We ran DFT (PBEsol) on TaNbMo2 in Cmm2 (remark: without LO-TO splitting) and found that its highest zone-center phonon frequency is 245 cm-1.

We ran r2SCAN meta-GGA on V3Pt2 in Fmmm and found that its volume is 14 Å³/atom.

We ran HSE06 hybrid DFT on the (001) CsO4Br surface in I41/amd (7.4 Å film) and found that its calculated smallest direct gap is 6.060 eV.

When the (10-11) HfV6Sn6 surface in P6/mmm (8.3 Å film) is calculated with HSE06 hybrid DFT (remark: doubtful: it includes the strain energy of another functional's geometry), the surface energy is 1.6 J/m2.

When the (100) surface of InAl4Sb5 in I-4m2 (4.4 Å film) is calculated with r2SCAN meta-GGA, the ionization energy is 5.2 eV.

We ran HSE06 hybrid DFT on Cu replacing Re in ReSTe in F-43m (1 in 16) and found that its calculated widest gap near the Fermi level is 0.254 eV and its calculated gap between filled and empty levels is 0.000 eV.

We ran HSE06 hybrid DFT on the (110) RbCl2F surface in P4/mmm (14.0 Å film) and found that its calculated smallest direct gap is 4.241 eV.

We ran MACE-MPA-0 (machine-learned potential) on willemite-type Zn2GeO4 and found that its formation energy is -1.7 eV/atom.